DFT results

Formula	Case	Theory	Remark	Solute binding energy at the most stable site relative to a substitutional site in bulk Al3Sc, negative if bound [eV]
Cu substituting for Al at the Σ5 (210)[001] symmetric tilt grain boundary in L12 Al3Sc	one solute atom per 1.12 nm²	DFT (r2SCAN)	not checked against measurements	-0.63